Simulation summary

When VB₃ (R3̄m) is calculated with DFT (PBEsol), the formation energy is -0.54 eV atom⁻¹.
We ran r2SCAN meta-GGA on Ge₅SSe₃Te (R3m) (R3m-ordered, unlike-pair fraction 21%) and found that its cell volume per atom is 23.9 Å³/atom.
When NiW₃Zr₂ (C2) (under an applied pressure of 8 GPa) is calculated with DFT (PBEsol), the cell volume per atom is 16.1 Å³/atom.
We ran PET-OMat-S (machine-learned potential) on Zr₂HfCr₂S₈ (C2/m) and found that its bulk modulus is 45 GPa.
We ran DSH on C5H4Br2OS2 (C2/c) (at 4 GPa) and found that its computed Eg^dir is 3.843 eV.
When CO2 (R-3m) (at 1.5 GPa) is calculated with r²SCAN+D3(BJ), the median optical transition energy is 10.10 eV.
When Ge₂H₁₂B₂N₂ (P2₁/c) (under an applied pressure of 3 GPa) is calculated with HSE06 hybrid DFT, the computed bandgap energy is 4.53 eV.
We ran GW (G0W0@r²SCAN) on osmium(IV) chloride (Cmmm) and found that its computed bandgap energy is 2.31 eV.
We ran PET-MAD-S 1.6+D3(BJ) (machine-learned potential) on C₈H₆BrN₃O₂ (P1̄) and found that its min. optical phonon freq. at Γ (imag. as negative) is 31.26 cm-1.
We ran LDA (VWN) on Kr (P63/mmc) (remark: doubtful) and found that its hole effective mass mh* harmonically averaged over directions is 2.990 m_e.
When Pd₄Au (Immm) is calculated with PET-OMat-S (machine-learned potential), the θD from elastic constants is 215.4 K.
We ran rev-vdW-DF2 on VMo₃S₈ (P6̄m2) (under an applied pressure of 3 GPa) and found that its magnetic moment per atom is 0.04 μB/atom.